- wurtzite AlN with La on 8.33% of the cation sites, (0001) film at 0% biaxial strain, one quasi-random Al44La4N48 cell, single domain: r2SCAN (remark: not checked against measurements) piezoelectric constant e33 1.45 C/m², piezoelectric constant e31 -0.56 C/m², piezoelectric constant e15 -0.42 C/m², piezoelectric constant e31,f of a clamped film -1.02 C/m²
- polar Pca2₁ ZrO₂ containing Y on 6.25% of cation sites together with compensating O-site vacancies on 1.56% of O sites, (111) film, +2% biaxial strain, Zr₃₀Y₂O₆₃ SQS cell, single domain, axis 1 = long axis, axis 3 ∥ P (fluorite reference): r2SCAN (remark: not checked against measurements) piezoelectric constant e33 -1.43 C/m², piezoelectric constant e31 -2.73 C/m², piezoelectric constant e32 -2.23 C/m², piezoelectric constant e15 -0.39 C/m², piezoelectric constant e24 0.76 C/m²
- wz-ZnO with a cation-site Mg concentration of 66.7%, (0001) film, equibiaxial strain 0%, one SQS realization (Mg₃₂Zn₁₆O₄₈), single polarization domain: r2SCAN (remark: not checked against measurements) piezoelectric constant e33 1.60 C/m², piezoelectric constant e31 -0.65 C/m², piezoelectric constant e15 -0.43 C/m², piezoelectric constant e31,f of a clamped film -1.61 C/m²
- wz-Al₀.₇₅Sc₀.₂₅N with a cation-site Ga concentration of 16.7%, (0001) film, equibiaxial strain +2%, one SQS realization (Al₂₈Sc₁₂Ga₈N₄₈), single polarization domain: PBEsol (remark: not checked against measurements) piezoelectric constant e33 2.75 C/m², piezoelectric constant e31 -0.62 C/m², piezoelectric constant e15 -0.17 C/m², piezoelectric constant e31,f of a clamped film -2.34 C/m²
- wurtzite AlN alloyed with Be and Hf at 12.5% and 12.5% of the cation sites, respectively, σ = 0, monodomain, single SQS configuration, Al₃₆Be₆Hf₆N₄₈: r²SCAN+rVV10 (remark: not checked against measurements) piezoelectric constant e33 2.31 C/m², piezoelectric constant e31 -0.77 C/m², piezoelectric constant e15 -0.20 C/m², piezoelectric constant e31,f of a clamped film -1.81 C/m²
- polar Pca2₁ HfO₂ containing Eu on 6.25% of cation sites together with compensating O-site vacancies on 1.56% of O sites, zero stress, single Hf₃₀Eu₂O₆₃ SQS, single domain, axis 1 ∥ long axis, axis 3 ∥ P (fluorite reference): r²SCAN+rVV10 (remark: not checked against measurements) piezoelectric constant e33 -1.45 C/m², piezoelectric constant e31 -1.45 C/m², piezoelectric constant e32 -1.48 C/m², piezoelectric constant e15 -0.21 C/m², piezoelectric constant e24 0.60 C/m²
- Sn-doped polar orthorhombic Hf₀.₅Zr₀.₅O₂ (Pca2₁) with Sn on 12.5% of cation sites, zero stress, single Hf₁₄Zr₁₄Sn₄O₆₄ SQS, single domain, axis 1 ∥ long axis, axis 3 ∥ P (fluorite reference): r²SCAN+rVV10 (remark: not checked against measurements) piezoelectric constant e33 -2.23 C/m², piezoelectric constant e31 -2.97 C/m², piezoelectric constant e32 -2.05 C/m², piezoelectric constant e15 -0.42 C/m², piezoelectric constant e24 0.46 C/m²
- wz-GaN with a cation-site In concentration of 41.7%, σ = 0, monodomain, single SQS configuration, Ga₂₈In₂₀N₄₈: PBEsol (remark: not checked against measurements) piezoelectric constant e33 0.95 C/m², piezoelectric constant e31 -0.50 C/m², piezoelectric constant e15 -0.35 C/m², piezoelectric constant e31,f of a clamped film -0.80 C/m²
- Pca2₁ ZrO₂ with Ce on 6.25% of cation sites, the dopants filling neighbouring cation planes one after another along b, fully relaxed (zero stress), Zr₃₀Ce₂O₆₄ supercell, single ferroelectric domain, Voigt axes 1 ∥ long lattice vector and 3 ∥ P counted from fluorite: r²SCAN+rVV10 (remark: not checked against measurements) piezoelectric constant e33 -1.88 C/m², piezoelectric constant e31 -1.66 C/m², piezoelectric constant e32 -1.95 C/m², piezoelectric constant e15 -0.22 C/m², piezoelectric constant e24 0.72 C/m²
- La,Ge-codoped polar orthorhombic (Pca2_1) ZrO₂ with La on 6.25% and Ge on 3.12% of the cation sites and compensating vacancies on 1.56% of the O sites, zero stress, single Zr₂₉La₂GeO₆₃ SQS, single domain, axis 1 ∥ long axis, axis 3 ∥ P (fluorite reference): r²SCAN+rVV10 (remark: not checked against measurements) piezoelectric constant e33 -1.12 C/m², piezoelectric constant e31 -1.00 C/m², piezoelectric constant e32 -1.36 C/m², piezoelectric constant e15 0.22 C/m², piezoelectric constant e24 0.64 C/m²
- polar orthorhombic (Pca21) Hf0.5Zr0.5O2 with Al on 18.8% of the cation sites and compensating vacancies on 4.69% of the O sites, stress-free, one quasi-random Hf13Zr13Al6O61 cell, single domain, axis 1 the long one and 3 along the polarization as counted from fluorite: LDA (remark: not checked against measurements) piezoelectric constant e33 -1.53 C/m², piezoelectric constant e31 -0.38 C/m², piezoelectric constant e32 -0.81 C/m², piezoelectric constant e15 0.08 C/m², piezoelectric constant e24 0.48 C/m²
- polar orthorhombic (Pca21) Hf0.5Zr0.5O2 with Y on 6.25% of the cation sites and compensating vacancies on 1.56% of the O sites, (001) film at +1% biaxial strain, one quasi-random Hf15Zr15Y2O63 cell, single domain, axis 1 the long one and 3 along the polarization as counted from fluorite: r2SCAN (remark: not checked against measurements) piezoelectric constant e33 -1.56 C/m², piezoelectric constant e31 -2.19 C/m², piezoelectric constant e32 -1.67 C/m², piezoelectric constant e15 -0.40 C/m², piezoelectric constant e24 0.55 C/m²